Simulation summary

With HSE06, we obtain for Pt substituting for Hf in Hf2Si (I4/mcm) (1 in 16) a ΔE_sub of 0.83 eV.

With r2SCAN, we obtain for the (001) surface plane of monoclinic F₄MgMn (C2/c) (7.3 Å slab) a VBM depth below vacuum of 6.24 eV.

With PET-OMat-S (machine-learned potential), we obtain for the (10-10) surface plane of hexagonal Ir₃V (P6₃/mmc) (9.4 Å slab) a γ_surf of 2.66 J m-2.

With PBEsol, we obtain for the (11-20) surface plane of trigonal Pd₂Pt₃Zn₄ (P-3m1) (6.4 Å slab) a γ_surf of 1.56 J m-2.

Calculations on rhombohedral AgAl₄CoRu₂ (R-3m) with r2SCAN-L yield a density of states N(E) averaged over approximately E_F ± 0.4 eV of 0.418 states/eV per atom.

With r2SCAN, we obtain for Zr3TiN4H4 (I4mm) a ρ of 4.715 g cm⁻³, a nearest-neighbor distance averaged over all atoms of 2.132 Å, a unit-cell parameter a of 5.191 Å, a unit cell dimension c of 9.974 Å, a Zr–neighbour distance averaged over the 8 closest atoms of 2.232 Å and a Ti–neighbour distance averaged over the 8 closest atoms of 2.226 Å.

Calculations on the neutral V_S defect in orthorhombic NiPS (Pca2₁) (24-atom cell, chemical potentials of the pure elements) with HSE06 (remark: doubtful: it includes the strain energy of another functional's geometry) yield a formation energy of 1.60 eV.

Calculations on monoclinic Ni₄ScTi₇ (Cm) (close dopant pair) with r2SCAN+rVV10 yield a density of states N(E) averaged over approximately E_F ± 0.4 eV of 1.121 states/eV per atom and a pair binding energy (negative = bound) of -0.270 eV.

With HSE06, we obtain for Ag2InSe2S (Cc) (remark: doubtful: it includes the strain energy of another functional's geometry) a ΔE_f of -0.29 eV atom⁻¹.

With PET-OMat-S (machine-learned potential), we obtain for monoclinic BiLa₃NP (P2₁/m) a compression modulus of 43 GPa.

With r2SCAN+D3(BJ), we obtain for the Te_Sb defect in trigonal GaHRbSb (P3m1) (1/9 substitution) (remark: doubtful: it includes the strain energy of another functional's geometry) a ΔE_sub of 0.11 eV.

Calculations on the In_Hg defect (site 1 of 3) in triclinic Cd₃Hg₃S₅Se (P1) (1/9 substitution) with HSE06 yield a computed largest eigenvalue gap in the neighborhood of the Fermi level of 0.963 eV and a computed energy of the lowest unoccupied state relative to the highest occupied state of 0.000 eV.

With mBEEF, we obtain for orthorhombic ordered Sr₀.₅Ca₀.₅Se₀.₅S₁.₅ (Aem2) a mean atomic volume of 24.1 A^3/atom.

With vdW-DF2, we obtain for the (100) surface plane of tetragonal ordered BeSn₀.₅Ge₀.₅P₂ (I-4) (13.2 Å slab) (remark: doubtful: the cells may differ in a second way, such as a distortion that only some of them made, so their differences needn't come from the stated change) a computed min. direct gap of 0.244 eV.

With HSE06, we obtain for a (110) film of PtGe2 (about 11 Å thick, with Ir for the outermost Pt) a computed band gap of 0.00 eV.

With PBEsol, we obtain for Sn3Ge2Si (I-4m2) an elastic constant C44 of 39.75 GPa, a Poisson's ratio (Hill) of 0.257, a theoretical Vickers hardness (H_v, empirical model) of 4.812 GPa, a longitudinal acoustic velocity (polycrystalline average) of 4.319 km/s, a transverse sound velocity v_t of the polycrystalline aggregate of 2.469 km/s and a Θ_D (elastic) of 268.9 K.

With SevenNet-l3i5 (machine-learned potential), we obtain for the In_Ag defect (11-fold site) in monoclinic Ag₃Cu₂La₂ (C2/m) (1/12 substitution) a ΔE_sub of -0.24 eV.

With PBEsol+D3(BJ), we obtain for a neutral Ba vacancy in BaSrAgSb (F-43m) (32-atom cell, from the pure elements) (remark: doubtful: it includes the strain energy of another functional's geometry) a formation energy of 3.65 eV.

With HSE06, we obtain for orthorhombic Bi₃Cu₄Ge₂Hf₄SbSi₂ (Fmm2) (remark: doubtful: it includes the strain energy of another functional's geometry) a Hf₂Cu₂GeSiSb₂–Hf₂Cu₂GeSiBi₂ mixing energy (P-4m2 endmembers as reference) of 2.030 meV atom⁻¹.

With BEEF-vdW, we obtain for Ni substituting for In (6-fold site) in Pd2In3 (P-3m1) (1 in 18) (remark: doubtful: it includes the strain energy of another functional's geometry) a ΔE_sub of 1.28 eV.

Calculations on the Ag_Ca defect (8-fold site) in rhombohedral Ca₄IrO₆ (R-3c) (1/16 substitution) with r2SCAN yield a net magnetic moment of the simulation cell (spin only) of 5 Bohr magnetons and a highest spin magnetic moment among all atomic sites of 0.649 Bohr magnetons.

With PBEsol, we obtain for the (001) surface of Hf2RuAu6 (C2/m) (18.5 Å film) a WF of 4.60 eV.

Calculations on the (100) surface of Ba5Sr4 (I4/mmm) (21.5 Å film) with r2SCAN yield a computed band gap of 0.00 eV.

With r2SCAN, we obtain for the Mg_In defect in tetragonal Ag₅InZn (P4/mmm) (1/4 substitution) a ΔE_sub of -0.31 eV.